Simulation summary

We ran GGA-PBEsol on an intermetallic ZrTa2(100) slab (I4/mmm, tetragonal) (5.0-Å-thick slab) and found that its electron work function is 3.64 eV.

We ran GGA-PBEsol on the (010) surface plane of indium gallium antimonide (InGaSb2) (Cm, monoclinic) (8.6-Å-thick slab) and found that its electron work function is 4.36 eV.

When the (11-20) surface of AgCd (P-6m2) (6.0 Å film) is calculated with GGA-PBE, the electron work function is 4.11 eV.

When an AlBP2(010) slab (Cm, monoclinic) (5.0-Å-thick slab) is calculated with GGA-PBE, the electron work function is 4.92 eV.

When Au (phase not stated) is measured, the work function is 5.1 eV (measured in UHV). When a hcp gold(0001) slab (P63/mmc, hexagonal) (12.0-Å-thick slab) is calculated with GGA-PBE, the electron work function is 5.23 eV.

We ran r2SCAN+rVV10 on a zirconium sulfocarbide MAX phase(11-20) slab (P63/mmc, hexagonal) (8.6-Å-thick slab) and found that its electron work function is 3.23 eV.

We ran GGA-PBEsol on a slab model of the (010) surface of TiSi (titanium monosilicide) (~12 Å thick, outermost Ti replaced by V) and found that its electron work function is 4.00 eV.

When a sheet of PbSi3C3Sn is calculated with r2SCAN meta-GGA (remark: doubtful), the electron work function is 4.12 eV.

Measurements on WSi2 (I4/mmm) find a work function of 4.62 eV. When the (110) surface of tetragonal WSi2 (I4/mmm) (6.8 Å film) is calculated with GGA-PBEsol, the electron work function is 4.40 eV.

We ran GGA-PBEsol on the (11-20) surface plane of nickel tin antimonide (NiSnSb2) (R3m, rhombohedral) (8.4-Å-thick slab) and found that its electron work function is 4.22 eV.

We ran r2SCAN meta-GGA on the (110) surface of AgCu2Al3 (P2/m) (7.1 Å film) and found that its electron work function is 4.46 eV.

We ran rev-vdW-DF2 on the (10-10) surface plane of hafnium tantalum carbide (HfTaC2) (R-3m, rhombohedral) (5.5-Å-thick slab) and found that its electron work function is 4.44 eV.

When an intermetallic WMo(100) slab (Cmmm, orthorhombic) (11.1-Å-thick slab) is calculated with r2SCAN meta-GGA, the electron work function is 3.94 eV.

We ran r2SCAN meta-GGA on an orthorhombic tungsten monophosphide(001) slab (12.5-Å-thick slab) and found that its electron work function is 4.89 eV.

We ran r2SCAN meta-GGA on a NbSiAs(100) slab (P4/nmm, tetragonal) (8.8-Å-thick slab) and found that its electron work function is 4.54 eV.

We ran GGA-PBE on the (110) surface plane of hafnium titanium nitride (HfTiN2) (P4/mmm, tetragonal) (8.7-Å-thick slab) and found that its electron work function is 2.38 eV.

When the (100) surface plane of zirconium tungsten telluride (ZrWTe8) (P422, tetragonal) (19.8-Å-thick slab) is calculated with GGA-PBE, the electron work function is 4.83 eV.

We ran GGA-PBEsol on a SiTiN2(11-20) slab (R-3m, rhombohedral) (4.2-Å-thick slab) and found that its electron work function is 4.06 eV.

When the (100) surface plane of titanium niobium oxide (TiNbO4) (I-4m2, tetragonal) (3.9-Å-thick slab) is calculated with WC, the electron work function is 4.03 eV.

We ran PBE+rVV10L on an orthorhombic dicobalt phosphide(001) slab (6.5-Å-thick slab) and found that its electron work function is 4.93 eV.

When a freestanding sheet of ZrTe2 (zirconium(IV) telluride) (P-3m1, trigonal) (3-layer stack) is calculated with PBE+D3(BJ), the electron work function is 4.89 eV.

Experiment gives TiN (Fm-3m) a work function of 4.7 eV. When the (110) surface of rock-salt TiN (Fm-3m) (9.0 Å film) is calculated with DFT-LDA, the electron work function is 3.38 eV.

When a Ti2SiGe(100) slab (C2/m, monoclinic) (4.4-Å-thick slab) is calculated with WC, the electron work function is 3.69 eV.

When a slab model of the (100) surface of tantalum titanium silicide (TaTiSi2) (~10 Å thick, indexed on the ordered crystal's axes, outermost Ti replaced by W) is calculated with r2SCAN meta-GGA, the electron work function is 4.26 eV.

When a slab model of the (110) surface of InN (indium mononitride) (~8 Å thick, outermost In replaced by Al) is calculated with GGA-PBE, the electron work function is 5.02 eV.

When Sc substituting for W in a sheet of WTe2 (1 in 12) is calculated with DFT-LDA, the electron work function is 4.93 eV.

When an intermetallic Mg5In(10-10) slab (P-62m, hexagonal) (4.8-Å-thick slab) is calculated with GGA-PBEsol, the electron work function is 3.66 eV.

When the (001) surface plane of NiB (nickel monoboride) (Cmcm, orthorhombic) (10.4-Å-thick slab) is calculated with GGA-PBE, the electron work function is 5.18 eV.

When an intermetallic NbPt2Al3(110) slab (Pmc21, orthorhombic) (3.7-Å-thick slab) is calculated with r2SCAN meta-GGA, the electron work function is 4.17 eV.

We ran GGA-PBEsol on an alpha-BiLi(110) slab (7.1-Å-thick slab) (remark: doubtful) and found that its electron work function is 4.28 eV.

When the (0001) surface of Li5Sn2 (R-3m) (19.8 Å film) is calculated with GGA-PBEsol, the electron work function is 3.54 eV.

We ran rVV10 on a freestanding sheet of SnHfS2Se2 (P2/m, monoclinic) (2-layer stack) and found that its electron work function is 5.98 eV.